Q: What does r²SCAN give for a Ga atom (bonded to 4 O; 3.43 Å from the defect) at an O vacancy holding two H (charge +2; as one H on metal and a hydroxyl; the missing O was bonded to 2 Ga and 1 Zn; nearest metals Ga at 1.8 Å, Zn at 1.9 Å, Ga at 2.0 Å, Ga at 3.2 Å and Ga at 3.4 Å) in amorphous 1:1:4 indium-gallium-zinc oxide (remark: not checked against measurements; a learned potential made the glass; without the cell's charged background, about 0.2 eV higher per unit of positive charge; with the core hole its sign may differ)?
A: The initial-state Ga 1s binding-energy shift (relative to its element's mean in the defect-free film) is 0.61 eV and the initial-state Ga 1s binding-energy shift (relative to the same atom without the defect) is 0.27 eV.

Q: What does r2SCAN+rVV10 give for a gain peak (mostly the scissor of BH2 bonded to two Si) in the infrared difference spectrum (after less before, reacting groups only, field normal to the surface, 20 cm-1 line width) of the step BH3(g) + H* → BH2* + H2(g) (at a surface Si atom) on Si(001)-2x1 with a chemisorbed H layer (2.4 nm² surface cell) (remark: the product may have lower forms)?
A: The harmonic wavenumber is 1070 cm-1.

Q: What does r2SCAN+rVV10 give for a top Si atom (originally bonded to 3 O and 1 F) carrying 1 NMe2 (the surface has 1 F fewer) on amorphous SiO2 with 4.1 F per nm² (1.45 nm² cell) (remark: a state may be metastable; one patch of a glass that a learned potential made)?
A: The Bader charge of the Si atom is 3.33 e, the total Bader charge of the ligands is -0.76 e, the outward displacement of the Si atom is 0.02 Å, the length of the Si atom's shortest bond to the surface is 1.62 Å and the number of the Si atom's remaining bonds to the surface is 3.

Q: What does ωB97X-D3(BJ) give for gaseous SnBrI⁺ (doublet, cation of: bromoiodotin)?
A: The harmonic wavenumber (mode 1 of 3 in ascending order) is 120 cm-1, the harmonic wavenumber (mode 2 of 3 in ascending order) is 165 cm-1 and the harmonic wavenumber (mode 3 of 3 in ascending order) is 257 cm-1.

Task: estimate the r²SCAN result for LiSr2Ge3 (Pnnm) (axes c < a < b).
Answer: lattice constant a 11.101 Å, lattice constant b 11.851 Å and lattice constant c 4.617 Å

Q: What does r2SCAN+rVV10 on rev-vdW-DF2 geometries give for an ordered monolayer of the phosphonic acid C10H6F17O3P (R-PO(OH)2 → RPO3* + H2, R = 1H,1H,2H,2H-perfluorodecyl) on bare W(110) surface (remark: this kind of calculation missed its lab check)?
A: The packing density with the lowest energy per molecule (out of 2.36, 2.83 and 3.54) is 3.54 molecules/nm².

Task: estimate the rev-vdW-DF2//r2SCAN+rVV10 result for the reaction O-H* + SiMe2(NMe2)2 → O-SiMe2(NMe2)* + HNMe2 (SiMe2(NMe2)2 = bis(dimethylamino)dimethylsilane) on amorphous Al2O3 surface with an OH density of 7.2 nm⁻² (surface cell area 1.11 nm²) (remark: not checked against measurements; one patch of a glass that a learned potential made; the gaseous product is hardly bound there; the slab has a lower form).
Answer: reaction energy (from the separated reactants to the adsorbed products) -0.58 eV

Task: estimate the a collision-limit estimate on ωB97M(2)//PBE0-D3(BJ) result for the gas-phase reaction RuO → Ru + O (remark: not checked against measurements; spin-orbit coupling is treated only roughly).
Answer: log10 of an upper bound on the high-pressure rate constant in s⁻¹ (200 °C) -36.4, log10 of an upper bound on the high-pressure rate constant in s⁻¹ (300 °C) -27.3 and log10 of an upper bound on the high-pressure rate constant in s⁻¹ (400 °C) -20.9

Q: What does HSE06 on r2SCAN geometries give for an O atom (neighbours Ga at 1.83 Å (which has 4 O), Ga at 1.84 Å (3 O), Zn at 2.07 Å (5 O); 3.01 Å from the defect) at an O vacancy (charge +1; the missing O was bonded to 3 Ga; nearest metals Ga at 1.8 Å, Ga at 1.8 Å, Ga at 2.6 Å, Ga at 3.5 Å and Ga at 3.5 Å) in amorphous Ga-Zn oxide (Ga:Zn = 2:1) (remark: not checked against measurements; a learned potential made the glass; this form is never the stable one in HSE06)?
A: The isotropic ¹⁷O hyperfine coupling is -52.0 MHz, the principal ¹⁷O hyperfine value (smallest in size) is -41.2 MHz, the principal ¹⁷O hyperfine value (middle in size) is -41.4 MHz and the principal ¹⁷O hyperfine value (largest in size) is -73.3 MHz.

Task: estimate the rev-vdW-DF2//r2SCAN+rVV10 result for the reaction C6H4N3* + H2 → benzotriazole + H* at a full inhibitor layer of benzotriazole (bound by benzotriazole → C6H4N3* + ½ H2; 4.7 per nm²) on bare Cu(111) (1.48 nm² cell) (remark: r2SCAN+rVV10 missed its lab check on layers' densities and losses).
Answer: transition-state energy (relative to the separated reactants) 0.55 eV, largest barrier from a minimum on the path itself 0.33 eV and reaction energy (from the separated reactants to the adsorbed products) -0.37 eV

Task: estimate the r²SCAN result for gadolinium-doped wurtzite GaN (41.7% of cation sites) (stress-free, Ga28Gd20N48 SQS supercell, one configuration, monodomain) (remark: the same calculation in r2SCAN+rVV10 missed its lab check).
Answer: piezoelectric constant d33 17.4 pm/V, piezoelectric constant d31 -8.1 pm/V, piezoelectric constant d15 -6.8 pm/V and piezoelectric constant d33,f of a clamped film (along c) 8.16 pm/V

Q: What does r2SCAN+rVV10 give for one Pt atom on free-standing monolayer 1T-TiS2 with two S vacancies, one in each face and as close as they can be (where it lands)?
A: The Bader charge of Pt is -0.77 e, the Hirshfeld moment of Pt is 0.01 μB, the net spin moment is 1.99 μB and the shortest Pt-Ti distance is 2.47 Å.

Task: estimate the r2SCAN on r2SCAN+rVV10 geometries result for the reaction Si-C + NH3 → Si-NH2 + H-C of one molecule with one Si-C bond in hydrogenated amorphous silicon carbon nitride (SiCN:H) with 39 at.% H (model composition Si36N22C28H54) (for one 1.96 Å Si–C bond selected for low transition-state energy, attacked Si coordinated by 1 N and 3 C, leaving C by 1 H and 3 Si, at 102°, 111° and 121° to the breaking bond) (remark: the same calculation in r2SCAN+rVV10 missed its lab check on reaction energies; the glass is a bond-switching model).
Answer: reaction energy (from the free gas and the empty glass, negative if favourable) -0.63 eV

Q: What does optB88-vdW//rev-vdW-DF2 give for CHCHCCH on Ir(211) (remark: the same calculation in rev-vdW-DF2 missed its lab check)?
A: The formation energy (against CH4(g) and H2(g)) is 3.43 eV.

Task: estimate the r²SCAN result for the point defect Mg_{Ni} in B2 nickel monoaluminide (Pm-3m) (remark: not checked against measurements).
Answer: isotropic principal value of the elastic dipole (positive if it expands the crystal) 10.1 eV

Q: What does r2SCAN+rVV10 give for polar orthorhombic (Pca21) Hf0.5Zr0.5O2 with Mg on 6.25% of the cation sites and compensating vacancies on 3.12% of the O sites ((001) film at -2% biaxial strain, one quasi-random Hf15Zr15Mg2O62 cell)?
A: The volume per cation site is 32.51 Å³, the mean polar displacement of the anions from their fluorite sites is 0.246 Å and the mean in-plane stress (positive if tensile) is -9.3 GPa.

Q: What does harmonic transition-state theory on r2SCAN+rVV10//rev-vdW-DF2 give for the reaction H2* → 2 H* on Si-terminated C54-TiSi2(111) (remark: the same calculation in rev-vdW-DF2 missed its lab check on barriers; DFT didn't follow the whole path)?
A: The log10 of the forward rate constant in s⁻¹ (200 °C) is 8.5, the log10 of the forward rate constant in s⁻¹ (300 °C) is 8.6, the log10 of the forward rate constant in s⁻¹ (400 °C) is 8.7, the log10 of the backward rate constant in s⁻¹ (300 °C, per site at unit coverages) is 7.3 and the log10 of the reaction probability per collision from the gas (300 °C) is -2.7.

Q: What does r²SCAN give for B on Ga's site next to a vacancy of Ga in wurtzite GaN (P63mc) (charge -3, C1 symmetry, local vibrational mode: the 6th highest of 6 found about its light atoms, in a phonon gap) (remark: its lab check passed, but had no case like this; the defect has a further local mode, which wasn't calculated; further local modes may be missing)?
A: The harmonic wavenumber is 462 cm-1, the harmonic wavenumber (¹⁰B in place of ¹¹B at the defect's B) is 466 cm-1 and the harmonic wavenumber (¹⁵N in place of ¹⁴N at an N 1.73 Å from the defect's B) is 455 cm-1.

Q: What does HSE06 ΔSCF on r2SCAN+rVV10 geometries give for a Cl atom (bonded to Ge of the surface) of reacted SOCl2 (split into ClOS (on Si) and Cl (on Ge)) on (2×1)-reconstructed Si0.5Ge0.5(100) with each dimer atom capped by a single H (θ = 0.82 nm⁻²) (remark: its lab check passed, but had no case like this; one random arrangement of the alloy; other products may be lower)?
A: The core-level Cl 2p3/2 binding energy (from the vacuum level of the adsorbate-free surface, calibrated to one measured line) is 203.31 eV.

Q: What does LAK on r2SCAN geometries give for an H atom (neighbours In at 1.82 Å (which has 4 O), In at 2.02 Å (4 O); nearest O at 2.48 and 2.56 Å) at interstitial H (charge -1; as H on metal; nearest metals In at 1.8 Å, In at 2.0 Å, Ga at 2.8 Å, Zn at 3.3 Å and Zn at 3.4 Å) in amorphous 4:2:3 indium-gallium-zinc oxide (remark: such values missed their lab check, which had only other elements; a learned potential made the glass; usually not the lowest form at this charge; includes a lasting rearrangement of the glass)?
A: The quadrupole coupling C_Q of ²H is 0.061 MHz and the field-gradient asymmetry η is 0.24.

Task: estimate the TASK result for RuSb (Pnma) (remark: not checked against measurements).
Answer: product ρλ of resistivity and mean free path (constant mean free path, along a) 15.9 ×10⁻¹⁶ Ω m², product ρλ of resistivity and mean free path (constant mean free path, along b) 9.12 ×10⁻¹⁶ Ω m², product ρλ of resistivity and mean free path (constant mean free path, along c) 13.9 ×10⁻¹⁶ Ω m² and product ρλ of resistivity and mean free path (constant mean free path, averaged over directions) 12.3 ×10⁻¹⁶ Ω m²

Task: estimate the r²SCAN result for an O atom (bonded to 3 In and 1 Ga; 2.72 Å from the defect) at interstitial H (charge -1; as a hydroxyl; nearest metals Zn at 2.3 Å, Zn at 2.4 Å, Ga at 2.5 Å, Ga at 2.6 Å and In at 2.6 Å) in amorphous 3:1:1 indium-gallium-zinc oxide (remark: not checked against measurements; a learned potential made the glass; it may ionize in a larger cell; metals trap two of the electrons, and in HSE06 such forms are almost never as stable as charge +1; without the cell's charged background, about 0.2 eV higher per unit of positive charge; with the core hole its sign may differ).
Answer: initial-state O 1s binding-energy shift (relative to its element's mean in the defect-free film) 0.66 eV and initial-state O 1s binding-energy shift (relative to the same atom without the defect) 0.02 eV

Q: What does harmonic transition-state theory on RPBE//rev-vdW-DF2 give for the reaction Ti(CH3CH(CH2)CH3)I3* → Ti(CH3C(CH2)CH3)I3* + H* on Al-terminated γ-TiAl(110) (remark: further bonds break past the saddle)?
A: The log10 of the forward rate constant in s⁻¹ (200 °C) is 0.7, the log10 of the forward rate constant in s⁻¹ (300 °C) is 2.9, the log10 of the forward rate constant in s⁻¹ (400 °C) is 4.5 and the log10 of the backward rate constant in s⁻¹ (300 °C, per site at unit coverages) is 5.8.

Task: estimate the transition-state theory on r2SCAN-D4//PBE0-D3(BJ) result for the gas-phase reaction Se(OtBu)2 → Se(OH)(OtBu) + Me2C=CH2 (remark: not checked against measurements).
Answer: log10 of the high-pressure rate constant in s⁻¹ (200 °C) -6.0, log10 of the high-pressure rate constant in s⁻¹ (300 °C) -2.5 and log10 of the high-pressure rate constant in s⁻¹ (400 °C) 0.1